{"formula": "cubic Ru₃Sn₇", "sg": "Im3̄m", "case": "Cd atom occupying a Ru lattice site (Cd_Ru), 1 in 12", "xc": "DFT-HSE06", "calculated HOMO-LUMO energy gap ΔEHL [eV]": 0.000}
{"formula": "monoclinic Pb₄Sn₄S₇Se", "sg": "Pm", "xc": "optB86b-vdW", "remark": "doubtful: the k-points may have missed a band edge, or a crossing of bands", "calculated HOMO-LUMO energy gap ΔEHL [eV]": 0.096}
{"formula": "PdSnSe3", "sg": "C2/m", "case": "neutral Pd vacancy, 30-atom cell", "xc": "DFT-HSE06", "calculated HOMO-LUMO energy gap ΔEHL [eV]": 0.624, "total spin magnetic moment of the cell [μB]": 2, "max. atomic spin moment ms [μB]": 0.290}
{"formula": "triclinic In₅GaNAs₅", "sg": "P1", "xc": "DFT-PBEsol", "calculated HOMO-LUMO energy gap ΔEHL [eV]": 0.000}
{"formula": "TlMo2O2Cl7", "sg": "Pmmn", "xc": "DFT (LDA)", "calculated HOMO-LUMO energy gap ΔEHL [eV]": 0.232}
{"formula": "triclinic Ba₂V₂O₇", "sg": "P1̄", "case": "Mo atom occupying a vanadium lattice site (Mo_V) (5-fold site), 1 in 8", "xc": "DSH", "calculated HOMO-LUMO energy gap ΔEHL [eV]": 4.048, "total spin magnetic moment of the cell [μB]": 1, "max. atomic spin moment ms [μB]": 0.523}
{"formula": "orthorhombic InGa₅As₃Sb₃", "sg": "Pmm2", "case": "neutral Ga vacancy (V_Ga) (site 5 of 5), 24-atom cell", "xc": "optB86b-vdW", "calculated HOMO-LUMO energy gap ΔEHL [eV]": 0.000}
{"formula": "β-MgMoO₄", "case": "Ni atom occupying a Mo lattice site (Ni_Mo) (site 2 of 2), 1 in 4", "xc": "DFT-r2SCAN", "calculated HOMO-LUMO energy gap ΔEHL [eV]": 0.868}
{"formula": "tetragonal Tl₂HgSiTe₄", "sg": "I4̄2m", "case": "neutral H interstitial (Hᵢ), 32-atom cell", "xc": "DFT-r2SCAN", "calculated HOMO-LUMO energy gap ΔEHL [eV]": 0.050}
{"formula": "hexagonal SnSSe", "sg": "P6₃mc", "case": "Cl atom occupying a Se lattice site (Cl_Se), 25% Cl", "xc": "HSEsol", "calculated HOMO-LUMO energy gap ΔEHL [eV]": 0.000}
{"formula": "Sn2GeSe3", "sg": "P3m1", "case": "neutral Se vacancy (site 3 of 3), 24-atom cell", "xc": "DFT-HSE06", "calculated HOMO-LUMO energy gap ΔEHL [eV]": 0.000}
{"formula": "tetragonal InSbTe₂", "sg": "P4/mmm", "case": "Pb atom occupying a Sb lattice site (Pb_Sb), 1 in 8", "xc": "DFT-HSE06", "calculated HOMO-LUMO energy gap ΔEHL [eV]": 0.000}
{"formula": "trigonal In₂GaAl₃P₆", "sg": "P3m1", "case": "Pb atom occupying an In lattice site (Pb_In) (site 1 of 2), 1 in 6", "xc": "B3PW91", "calculated HOMO-LUMO energy gap ΔEHL [eV]": 0.000}
{"formula": "orthorhombic Ga₃PAs₂", "sg": "C222₁", "case": "neutral As antisite on the Ga site (As_Ga) (next to 2 As and 2 P), 24-atom cell", "xc": "DFT-HSE06", "calculated HOMO-LUMO energy gap ΔEHL [eV]": 0.132}
{"formula": "hexagonal La₃AgSnS₇", "sg": "P6₃", "case": "P atom occupying a S lattice site (P_S) (site 2 of 3), 1 in 14", "xc": "v2-sregTM", "calculated HOMO-LUMO energy gap ΔEHL [eV]": 0.493}
{"formula": "trigonal In₅GaSe₄S₂", "sg": "P3m1", "xc": "rVV10", "calculated HOMO-LUMO energy gap ΔEHL [eV]": 0.135}